First-principles data

Crystal; Space group; System; Method; Remark; Result
reaction MoCp(CO)2(NO)* → MoCp(CO)2* + NO* on Mo(110) precovered with 11.4 O per nm²; -; A = 1.75 nm²; r²SCAN+rVV10//rev-vdW-DF2; "the same calculation in rev-vdW-DF2 missed its lab check on clean surfaces' barriers; the layer rearranges into a higher form than its reference, and a lower one may exist; the layer has a lower arrangement that the search missed"; activation energy from the adsorbed reactant 0.89 eV
reaction Co(iPr-dad)2* → Co(iPr-dad)* + iPr-dad* on Si-terminated CoSi2(111) precovered with 5.4 Cl per nm²; -; 1.49 nm² cell, iPr-dad: 1,4-diisopropyl-1,4-diazabutadiene; harmonic transition-state theory on rev-vdW-DF2; "this method missed its lab check on clean surfaces' barriers; DFT didn't follow the whole path; may be too fast, as any rise to the separated fragments isn't counted"; "log10 k_fwd (s⁻¹) at 200 °C -6.9; log10 k_fwd (s⁻¹) at 300 °C -3.3; log10 k_fwd (s⁻¹) at 400 °C -0.8; log10(reaction probability per collision from the gas) at 300 °C, site blocking by the layer ignored -7.7"
Zr adatom on bare ZrN(100); -; -; transition-state theory on RPBE with r²SCAN+rVV10's prefactor; "the same calculation in r2SCAN+rVV10 missed its lab check on barriers; the program warned about an electronic state"; "hopping rate per path in the easiest direction at 25 °C 0.0049 s⁻¹; hopping rate per path in the easiest direction at 100 °C 4.2 s⁻¹; hopping rate per path in the easiest direction at 250 °C 9400 s⁻¹; hopping rate per path in the easiest direction at 400 °C 670000 s⁻¹"
wurtzite AlN; P63mc, #186; point defect Tc_Al, charge +2, spin 1, about C3v symmetry, nucleus: N with 1 Tc at 1.89 Å and 3 Al at 1.95 to 1.97 Å, 1.89 Å from the atom with the most spin, mean of 3 alike; r²SCAN on HSE06 geometries; -; "¹⁴N quadrupole coupling constant e²qQ/h 1.29 MHz; spin-up minus spin-down electron count in the atom's Voronoi cell 0.092 electrons"